Calculated properties

formula & symmetry & theory & result \\
\hline
HfAsP & P4/nmm & r2SCAN meta-GGA & nearest neighbours (P–P) 2.56 Å; nearest neighbours (Hf–P) 2.73 Å; nearest neighbours (Hf–As) 2.75 Å \\
WO$_{3}$ & R$\bar{3}$c & r2SCAN shifted to the HSE06 gap & calculated onset above band gap 0.38 eV; onset of direct absorption at 10 per μm 2.97 eV; direct absorption at 589 nm 0.00 per μm; efficiency of an ideal solar cell 0.5 μm thick by direct absorption 11.8 % \\
VMgAgO$_{4}$ & Pnma & r2SCAN meta-GGA & shear modulus 42.5 GPa; Young's modulus 113 GPa; Poisson ratio 0.32; density 4.90 g/cm³; hydrostatic bulk modulus 106 GPa; universal anisotropy index 0.26 \\
BaNa$_{2}$Rb$_{2}$Sb$_{2}$ & R$\bar{3}$m & HSE06 hybrid DFT & calculated band gap 1.31 eV \\
SnFe$_{2}$BiO$_{6}$ & P1 & r2SCAN+U & net moment 0.10 μB per atom \\
Rb2AsCl3F2 & P-1 & r2SCAN+rVV10 & electrons per atom (filled shells, Cl 3p) 5.6; band centre from the valence band top (filled shells, Cl 3p) -1.75 eV; electrons per atom (filled shells, F 2p) 5.6; band centre from the valence band top (filled shells, F 2p) -4.97 eV \\
Sc4Ni2GaGe4 & C2/m & r2SCAN meta-GGA & mean Bader charge (Sc) 1.52 e; mean Bader charge (Ni) -0.49 e; mean Bader charge (Ga) -0.55 e; mean Bader charge (Ge) -1.14 e \\
Li2GeAs2 & P21/c & r2SCAN meta-GGA & electron mass (at 19° from the normal to the ab plane) 0.33 m_e; electron mass (at 19° from a) 1.3 m_e; electron mass (along b) 2.0 m_e \\